Computed values

InGaZnO<sub>4</sub> (amorphous), Zn atom (bonded to 5 O; 2.68 Å from the defect) at interstitial H (charge -1; as a hydroxyl; nearest metals Zn at 2.5 Å, Ga at 2.6 Å, Ga at 2.6 Å, Zn at 2.7 Å and In at 3.0 Å)
functional: HSE06 on r2SCAN geometries
remark: such values missed their lab check; a learned potential made the glass; it may ionize in a larger cell; metals trap two of the electrons, and in HSE06 such forms are almost never as stable as charge +1; includes a lasting rearrangement of the glass
zinc-67 quadrupolar coupling C_Q: 16.6 MHz

*CH<sub>2</sub>C(CH)CH<sub>2</sub> → *CH<sub>2</sub>C(C)CH<sub>2</sub> + *H over Ru(10-11)
functional: r2SCAN+rVV10//rev-vdW-DF2
remark: not checked against measurements
energy of reaction with all species adsorbed separately: -0.65 eV

gaseous BiCl2(OiPr)
functional: PBE0-D3(BJ)
electric dipole moment: 2.65 D
energy of the highest-lying occupied molecular orbital: -8.14 eV
calculated E<sub>gap</sub> (HOMO-LUMO): 6.30 eV
vibrational zero-point energy: 262.2 kJ/mol
absolute entropy at 298 K (standard state): 435 J/(mol K)
harmonic wavenumber of the most intense infrared absorption: 983 cm^-1

bare monoclinic HfO2(-111), ordered monolayer of the amine C12H27N (R-NH2 → RNH2*, R = dodecyl), 4.58 molecules per nm², 2 per cell
functional: r2SCAN+rVV10 on rev-vdW-DF2 geometries
remark: not checked against measurements
energy of reaction per attached molecule starting from the unfunctionalised substrate and the gas (negative if downhill): -2.09 eV

electron-impact dissociative attachment of HfHCl gas forming HfH and Cl⁻
functional: B2GP-PLYP-D3(BJ)//ωB97X-D3(BJ)
remark: not checked against measurements
0 K thermochemical limit for the reaction: 1.70 eV

unimolecular decomposition RuF₄⁻ → F + RuF₃⁻ in vacuum
functional: ωB97M-V//ωB97X-D3(BJ)
remark: not checked against measurements
fragmentation energy at 0 K: 4.87 eV

In<sub>2</sub>O<sub>3</sub> (amorphous), In atom (bonded to 5 O at 2.11 to 2.17 Å), quenched structure 4, no defects
functional: LAK on r2SCAN geometries
remark: such values missed their lab check, which had only other elements; a learned potential made the glass
quadrupole coupling constant C_Q of ¹¹⁵In: 277 MHz

TiI₄ adsorbate on a clean TiSi₂(001) substrate (C54 phase), molecular adsorbate, areal density 0.64 nm⁻²
functional: rev-vdW-DF2
remark: partly dissociated, with a bond stretched by over 18%; the thin slab distorts; the surface is metastable, as it has a lower form
shortest interfacial Ti-Si bond, adsorbate Ti to substrate Si: 2.50 Å